formula & system & functional & remark & result \\
\hline
amorphous InGaZnO4 (cooled at 270 K/ps) & O atom (bonded to 2 In and 1 Ga; 3.69 Å from the defect) at interstitial H (charge +1; as a hydroxyl; nearest metals Zn at 2.5 Å, In at 2.8 Å, In at 2.8 Å, Ga at 3.0 Å and In at 3.1 Å) & LAK on r2SCAN geometries & such values missed their lab check; a learned potential made the glass & C_Q(¹⁷O) 5.00 MHz \\
Ir_3 cluster on α-cristobalite SiO2(101) (4.9 NH2/nm²) & best structure from the search, no reaction with the substrate & r2SCAN+rVV10 & this method missed its lab check; may include a change of the surface itself; rests on an intact structure that is metastable against reacting with the surface; the surface is metastable, as it has a lower form & E_detach (one atom to an isolated adatom) 1.97 eV \\